DFT results

1. initially unpassivated silicon (111), 2×2 adatom model with rest atoms, after adsorbing 3.9 iodine atoms per nm², removal of one surface atom as SiI2(g), 1.53 nm² slab cell: RPBE//r2SCAN+rVV10 (remark: not checked against measurements; a rebuilt layer, which a real surface needn't reach; an upper bound) ΔE_removal at the most favorable site found, with any ligands drawn from the surface 3.76 eV
2. Sn–O bond cleavage in Sn(OH)3-OSn(OH)3 (SnO2 cluster model) by acetic acid in aqueous solution, extra explicit waters: 3, etchant: 1 M, path: new group binds to the metal first: r2SCAN-D4/SMD//B3LYP-D4 (remark: this method missed its lab check; the metal has fewer neighbors than in many solids, so may react far more easily than its film; the metal may hold too few waters; ωB97M-V's barriers on metals are below measured ones; forms with a further bridge, which can be much lower, were left out) maximum Gibbs energy rise from the reactants or any on- or off-path minimum to a later transition state at 25 °C 48.2 kJ/mol, per-bond log10 TST rate (rate in s⁻¹) for 1 M etchant at T = 25 °C 4.3